DFT results

| crystal | case | functional | remark | ¹⁷O quadrupole coupling constant [MHz] | Voronoi spin population of the atom [electrons] |
|---|---|---|---|---|---|
| monoclinic ZrO2 | defect pair of strontium replacing zirconium and germanium replacing zirconium, charge -1, spin 1/2, about C1 symmetry, nucleus: O with 3 Zr at 2.06 to 2.14 Å, 2.71 Å from the atom with the most spin | r2SCAN on HSE06 geometries | this charge is never the stable one | -0.43 | 0.022 |